Calculated properties

At the a calculation of effective masses (r2SCAN on HSE06's structure, without spin-orbit coupling) level, CaMg2P2 (space group P-3m1) shows a minimum eigenvalue of the hole effective-mass tensor of 0.25 m0, a hole effective mass in the heaviest direction of 1.18 m0, a splitting between the top two valence bands at the VBM of 0.14 eV, a smallest splitting between the lowest and next conduction bands near the conduction band minimum of 1.30 eV and a smallest separation ΔE_min to the next band for near-edge hole states of 0.06 eV.
At the r2SCAN meta-GGA level, K3Sc2V3O12 (space group C2/c) (remark: without LO-TO splitting) shows an ω_max(Γ) of 993 cm⁻¹.
According to r2SCAN meta-GGA, NiIrZn₂ (space group No. 225) has a ΔE_f of -0.2 eV atom⁻¹.
At the time-dependent LDA level, WC-type MoN (space group No. 187) shows an energy of the dominant peak in the electron energy-loss spectrum from time-dependent DFT of 28.4 eV.
According to r2SCAN meta-GGA, Li₄O(O₂) (space group No. 12) has a cell volume per atom of 8 Å³/atom.
At the r2SCAN meta-GGA level, InAsO₄ (space group No. 63) (spin-restricted) shows a cell volume per atom of 13 Å³/atom.
At the r2SCAN+rVV10 level, Li4Zn5Si3 (space group P-6m2) shows a crystallographic density D_x of 4.26 g cm⁻³, a cohesive energy of 2.58 eV atom⁻¹ and a density of states at the Fermi level of 0.209 per eV per atom.
At the r2SCAN meta-GGA level, Dy3Hg2ZnSn2 (space group Cmcm) shows a ΔE_f of -0.6 eV atom⁻¹.